{"compound": "γ-TiAl(110) (Al termination) with a CH3 adlayer", "system": "1.37 nm² of surface per periodic cell", "method": "RPBE//rev-vdW-DF2", "remark": "not checked against measurements; the surface itself rearranges; at best metastable in rev-vdW-DF2; may be far too high, as forms that rebuild the surface were set aside", "integral adsorption energy per adsorbate at 12.4 nm⁻² (negative if bound) [eV]": -1.07}
{"compound": "an adlayer of NH3 on Co/Si-terminated CoSi2(110)", "system": "1.21 nm² cell", "method": "rev-vdW-DF2", "remark": "not checked against measurements", "integral adsorption energy per adsorbate at 0.8 nm⁻² (negative if bound) [eV]": -1.03, "integral adsorption energy per adsorbate at 3.3 nm⁻² (negative if bound) [eV]": -0.85, "integral adsorption energy per adsorbate at 4.9 nm⁻² (negative if bound) [eV]": -0.68}
{"compound": "Mo(321) with an adsorbed PhEt layer", "system": "1.67 nm² cell, PhEt: ethylbenzene", "method": "r2SCAN+rVV10//rev-vdW-DF2", "remark": "not checked against measurements; a forced packing, past saturation", "integral adsorption energy per adsorbate at 3.0 nm⁻² (negative if bound) [eV]": -1.88}
{"compound": "an adlayer of NO on Si-terminated hexagonal MoSi2(10-11)", "system": "1.07 nm² cell", "method": "r2SCAN+rVV10//rev-vdW-DF2", "remark": "not checked against measurements; may be too high, as it was run without spin", "integral adsorption energy per adsorbate at 1.9 nm⁻² (negative if bound) [eV]": -2.52, "integral adsorption energy per adsorbate at 2.8 nm⁻² (negative if bound) [eV]": -2.49}
{"compound": "Si-terminated NbSi2(10-12) with an adlayer of NH3", "system": "1.53 nm² of surface per periodic cell", "method": "RPBE//rev-vdW-DF2", "remark": "not checked against measurements", "integral adsorption energy per adsorbate at 0.7 nm⁻² (negative if bound) [eV]": -0.46}
{"compound": "C6H8 (1,3-cyclohexadiene) adlayer on Ir(111)", "system": "1.03 nm² cell, chd: 1,3-cyclohexadiene", "method": "rev-vdW-DF2", "remark": "not checked against measurements", "integral adsorption energy per adsorbate at 1.0 nm⁻² (negative if bound) [eV]": -2.53, "integral adsorption energy per adsorbate at 1.9 nm⁻² (negative if bound) [eV]": -2.34, "integral adsorption energy per adsorbate at 2.9 nm⁻² (negative if bound) [eV]": -2.17}
{"compound": "an adlayer of chd on Ru(0001)", "system": "1.02 nm² cell, chd: 1,3-cyclohexadiene", "method": "r2SCAN+rVV10//rev-vdW-DF2", "remark": "not checked against measurements; a forced packing, past saturation", "integral adsorption energy per adsorbate at 3.9 nm⁻² (negative if bound) [eV]": -1.50, "integral adsorption energy per adsorbate at 4.9 nm⁻² (negative if bound) [eV]": -0.59}
{"compound": "an adlayer of CO on N-terminated ε-TaN(10-11)", "system": "1.12 nm² cell", "method": "r2SCAN+rVV10//rev-vdW-DF2", "remark": "not checked against measurements", "integral adsorption energy per adsorbate at 14.3 nm⁻² (negative if bound) [eV]": -1.00}
{"compound": "an adlayer of NO on Al-terminated Al3Ta(110)", "system": "1.4 nm² cell", "method": "optB88-vdW//rev-vdW-DF2", "remark": "not checked against measurements; the surface itself rearranges; at best metastable in rev-vdW-DF2; lies above a mixture of thinner and denser layers in rev-vdW-DF2", "integral adsorption energy per adsorbate at 4.3 nm⁻² (negative if bound) [eV]": -2.50}
{"compound": "CH3 on Ti5Si3(0001) with mixed Si/Ti termination", "system": "1.44 nm² of surface per periodic cell", "method": "optB88-vdW//rev-vdW-DF2", "remark": "not checked against measurements; its magnetic state may differ from rev-vdW-DF2's; the program warned about an electronic state", "integral adsorption energy per adsorbate at 5.6 nm⁻² (negative if bound) [eV]": -2.24, "integral adsorption energy per adsorbate at 6.9 nm⁻² (negative if bound) [eV]": -2.13, "integral adsorption energy per adsorbate at 8.3 nm⁻² (negative if bound) [eV]": -2.04}
{"compound": "NO on Pt(111)", "system": "1.29 nm² of surface per periodic cell", "method": "r2SCAN+rVV10//rev-vdW-DF2", "integral adsorption energy per adsorbate at 12.4 nm⁻² (negative if bound) [eV]": -1.45}
{"compound": "CH3 on RhAl(110) with mixed Al/Rh termination", "system": "1.01 nm² of surface per periodic cell", "method": "rev-vdW-DF2", "remark": "not checked against measurements; the surface itself rearranges; a forced packing, past saturation; may be far too high, as forms that rebuild the surface were set aside", "integral adsorption energy per adsorbate at 12.9 nm⁻² (negative if bound) [eV]": -1.00}
{"compound": "CO on CoSi(100) with mixed Co/Si termination", "system": "1.17 nm² of surface per periodic cell", "method": "r2SCAN+rVV10//rev-vdW-DF2", "remark": "not checked against measurements; the slab's lower magnetic state isn't used", "integral adsorption energy per adsorbate at 11.9 nm⁻² (negative if bound) [eV]": -1.20}
{"compound": "an adlayer of PF3 on Rh(111)", "system": "1.01 nm² cell", "method": "rev-vdW-DF2", "remark": "a forced packing, past saturation", "integral adsorption energy per adsorbate at 7.0 nm⁻² (negative if bound) [eV]": -1.06}
{"compound": "Al-terminated RuAl(100) with an adlayer of AlCl", "system": "1.07 nm² of surface per periodic cell", "method": "RPBE//rev-vdW-DF2", "remark": "not checked against measurements; lies above a mixture of thinner and denser layers in rev-vdW-DF2", "integral adsorption energy per adsorbate at 1.9 nm⁻² (negative if bound) [eV]": -1.56}
{"compound": "an adlayer of NO on Si/Ti-terminated C54-TiSi2(131) (axes a < b < c)", "system": "1.11 nm² cell", "method": "rev-vdW-DF2", "remark": "not checked against measurements; the surface itself rearranges; at best metastable in rev-vdW-DF2", "integral adsorption energy per adsorbate at 7.2 nm⁻² (negative if bound) [eV]": -2.75, "integral adsorption energy per adsorbate at 8.1 nm⁻² (negative if bound) [eV]": -2.62}